Calculated properties

Within r2SCAN+rVV10, BaCuInS3 in Cmcm is found to have a volume per atom of 21.8 Å³ per atom.